DFT results

Compound	Symmetry	Case	Method	Remark	Result
(2×1)-reconstructed Si(100) surface with each dimer atom capped by a single H	-	etch step F2(g) → F (on a further Si and a further Si) + F (on the site's neighbour Si), with the surface's Si-Si parted (the first reaction of F2 near the Si-Si dimer bond of (*Si)2(*SiH)SiH; biaxially strained by -2%), 1.14 nm² cell	r²SCAN+rVV10	-	zero-point term in the energy of reaction, referenced to the separated reactants 0.05 eV
pristine TiN(100)	-	one impact of a neutral 50 eV Ar atom, incident at 55° from the normal, on a line that passes 1.89 Å from N at the top and 1.72 Å from Ti 0.2 Å below the top, slab at 0 K, depths below the host's highest atom, negative above it	r²SCAN molecular dynamics	one trajectory, not a mean	nearest-neighbor distance dNN of the projectile at 0.8 fs 4.12 Å; nearest-neighbor distance dNN of the projectile at 5 fs 3.85 Å; nearest-neighbor distance dNN of the projectile at 9.2 fs 3.49 Å; nearest-neighbor distance dNN of the projectile at 13.4 fs 3.05 Å; nearest-neighbor distance dNN of the projectile at 17.6 fs 2.57 Å; nearest-neighbor distance dNN of the projectile at 21.8 fs 2.22 Å
bare MgO(100) surface	-	reaction Mg* + 2 HCl(g) + en(g) → Mg vacancy holding 2 H + MgCl2(en)(g) (en = ethylenediamine) at a top Mg atom (originally bonded to 5 O), 1.41 nm² cell	HSE06-D3(BJ)//r²SCAN+rVV10	not checked against measurements	overall reaction energy per removed atom -0.99 eV
RuTi	Pm-3m	interstitial Cl, under 1 bar each of HCl and H2, if no compound forms	RPBE on rescaled r²SCAN geometries	not checked against measurements	log₁₀ ceq (dissolved Cl atoms per host atom, T = 100 °C) -87.2; log₁₀ ceq (dissolved Cl atoms per host atom, T = 400 °C) -50.7; log₁₀ ceq (dissolved Cl atoms per host atom, T = 800 °C) -33.7
a Ge dangling bond (backed by three Ge) near the interface of HfO2 on Ge(001)	-	0.7 Å into the Ge from interface 2, the lower (001) face of Ge against HfO2, total charge 0, reaction: Ge-H + HF → Ge-F + H2	r²SCAN+rVV10 + transition-state theory with a kT/h prefactor	one path at one site in one model; an end point may not be fully relaxed; more than one step, with one saddle converged; HSE06 and r2SCAN have different tops; not checked against measurements	log10 k_−1 (k_−1 in s⁻¹, reverse step, ZPE-corrected) at 125 °C -1.6; log10 k_−1 (k_−1 in s⁻¹, reverse step, ZPE-corrected) at 400 °C 4.6
vacancy on a Si site near the interface of pseudomorphic Si on Si0.75Ge0.25(001)	-	7.4 Å into the Si from interface 1, at a site bonded to 4 Si	HSE	one site in one model; one charge is only metastable; this method missed its lab check	ET,vert(+2→+1) − EV(Si0.75Ge0.25) -0.04 eV; ionic relaxation energy in charge state +1 after a vertical transition from charge state +2 0.09 eV; ET,vert(+1→+2) − EV(Si0.75Ge0.25) -0.21 eV; ionic relaxation energy in charge state +2 after a vertical transition from charge state +1 0.08 eV; offset ΔQ of the potential energy minima in the configuration coordinate diagram, +2/+1 1.7 amu^½ Å
ZnInGaO4	R3m	Be on Ga's site, ordered model, charge +1, no free-carrier scattering, 1e20 defects/cm³	PBEsol (partly with r²SCAN force constants) + T-matrix and Boltzmann transport	the same calculation in r2SCAN missed its lab check on dopants that give free carriers; the defect's scattering is probably a little low; the real, disordered material conducts heat much less well	average defect scattering rate of 0.5 THz phonons from the force-constant difference alone 0.029 ns⁻¹; average defect scattering rate of 1 THz phonons from the force-constant difference alone 0.50 ns⁻¹; average defect scattering rate of 1.5 THz phonons from the force-constant difference alone 4.0 ns⁻¹; average defect scattering rate of 2 THz phonons from the force-constant difference alone 73 ns⁻¹; average defect scattering rate of 3 THz phonons from the force-constant difference alone 93 ns⁻¹; average defect scattering rate of 4 THz phonons from the force-constant difference alone 69 ns⁻¹
single Mo adatom on the Cu(100) surface alloy with 25 at.% Ir in the outermost layer	-	-	transition-state theory on RPBE with r²SCAN+rVV10's prefactor	not checked against measurements; the adatom is metastable, as it's lower once it enters or rearranges the surface; functionals disagree on its spin; the added element's arrangement is assumed; the prefactor is assumed, and may be tenfold off	exchange rate per path with a surface atom at 25 °C 5.3e+08 s⁻¹; exchange rate per path with a surface atom at 100 °C 3.9e+09 s⁻¹; exchange rate per path with a surface atom at 250 °C 3.9e+10 s⁻¹
a-Ga-Zn-O (cation ratio Ga:Zn = 1:2)	-	O atom (bonded to 2 Ga and 2 Zn; 2.80 Å from the defect) at an O vacancy (charge +2; the missing O was bonded to 1 Ga and 3 Zn; nearest metals Zn at 2.1 Å, Ga at 2.3 Å, Zn at 2.5 Å, Zn at 2.7 Å and Zn at 2.9 Å)	r²SCAN	such values missed their lab check; a learned potential made the glass; includes a lasting rearrangement of the glass	nuclear quadrupole coupling constant C_Q of ¹⁷O -3.86 MHz; quadrupolar asymmetry 0.72
PH3 on clean ZrN(100)	-	coverage 0.73 per nm², intact	r²SCAN+rVV10	this method missed its lab check; the program warned about an electronic state	adsorption energy, negative when adsorption is favourable -0.77 eV
Cl adatom on W(211)	-	-	GGA-PBEsol	not checked against measurements	energy of adsorption from the free atom (negative for stable adsorption) -4.970 eV
amorphous In-Ga-Zn oxide (In:Ga:Zn = 1:3:2)	-	Ga atom (bonded to 4 O; to 5 O without the defect; 2.28 Å from the defect) at an O vacancy holding two H (charge +2; as one H on metal and a hydroxyl; the missing O was bonded to 2 Ga and 2 Zn; nearest metals Zn at 1.5 Å, Ga at 1.9 Å, Zn at 2.2 Å, Ga at 2.3 Å and Ga at 3.3 Å)	HSE06 on r²SCAN geometries	such values missed their lab check; a learned potential made the glass	⁷¹Ga C_Q 22.8 MHz
(10-10)-oriented GaN with an otherwise clean surface and −1.5% in-plane biaxial strain	-	reaction H* + H* → H2(g) (recombinative desorption) at two bonded surface atoms (Ga-H and N-H), 1.28 nm² cell	ωB97M-V//r²SCAN+rVV10	r2SCAN+rVV10 missed its lab check on barriers	reaction barrier 2.73 eV; activation energy of the reverse reaction starting from the adsorbed products 0.86 eV
indium monophosphide (InP)	-	N dopant on a P site complexed with a S dopant on a P site (N_P–S_P), charge +1, atom: N with 4 In at 2.22 to 2.27 Å, part of the defect	HSE06 ΔSCF on r²SCAN geometries	such values missed their lab check; one k-point can split like atoms by about 0.3 eV	N 1s core-level binding energy shift relative to substitutional N on the P site in charge state 0 0.29 eV
rhombohedral yttrium oxide fluoride	-	N dopant on an O site (N_O)	r²SCAN	this charge state isn't settled	Q_Bader(N), q = +5 0.47 e; Q_Bader(N), q = +4 0.03 e; Q_Bader(N), q = +2 -0.66 e; Q_Bader(N), q = 0 -1.39 e; Q_Bader(N), q = -1 -1.85 e
bare Ru(0001) surface	-	band of the antisymmetric W-F stretch of F bonded to Ru and W (the higher in wavenumber of 2 such; one mode per cell) at the reacting site before the step WF5* → WF4* + F* (earlier: WF6 dissociates at its bond to F), 1.0 nm² cell	rev-vdW-DF2	such values missed their lab check in r2SCAN+rVV10	band position (harmonic approximation) 465 cm^-1